Simulation summary

Within N12, a (11-20) slab of ordered Hg0.4Zn0.6Se0.2Te0.8 [R3m] (6.5 Å thick) (remark: doubtful: it includes the strain energy of another functional's geometry) is found to have a surface formation energy of 0.2 J/m^2.

Within HSE, a (100) slab of Ti3CN2 [P4/nmm] (9.0 Å thick) (remark: doubtful: it includes the strain energy of another functional's geometry) is found to have a surface formation energy of 3.3 J/m^2.

The (100) surface of Tl2ZnF4 [I4/mmm] (10.3 Å film) was studied in GGA-PBEsol, where its surface formation energy equals 0.3 J/m^2.

Within r²SCAN, the (010) surface of Cd3ZnS3Te [Cm] (6.2 Å film) is found to have a surface formation energy of 0.3 J/m^2.

A (010) slab of La2LiO3H [Immm] (3.7 Å thick) was studied in N12-SX (remark: doubtful: it includes the strain energy of another functional's geometry), where its surface formation energy equals 0.8 J/m^2.

Within GGA-PBEsol, a (11-20) slab of MnTiSb [P63/mmc] (9.0 Å thick) (remark: doubtful) is found to have a surface formation energy of 1.1 J/m^2.

A (001) slab of Rh2Ta [Pnma] (16.5 Å thick) was studied in GGA-PBEsol, where its surface formation energy equals 2.5 J/m^2.

Within TM, the (100) surface of RbKPtTe2 [Imm2] (4.0 Å film) (remark: doubtful: it includes the strain energy of another functional's geometry) is found to have a surface formation energy of 0.6 J/m^2.

A (100) slab of ordered Cd0.6Zn0.4S0.4Te0.6 [Imm2] (6.4 Å thick) was studied in HSE, where its surface formation energy equals 0.3 J/m^2.

Within MACE-MPA-0 (machine-learned potential), a (100) slab of Cu3Ni4 [I4/mmm] (6.2 Å thick) is found to have a surface formation energy of 2.2 J/m^2.

Within MACE-MPA-0 (machine-learned potential), a (110) slab of Mo2Ti [I4/mmm] (8.8 Å thick) is found to have a surface formation energy of 2.6 J/m^2.

Within r2SCAN-L, a (11-20) slab of BiSnAu [P3m1] (4.2 Å thick) (remark: doubtful: it includes the strain energy of another functional's geometry) is found to have a surface formation energy of 0.4 J/m^2.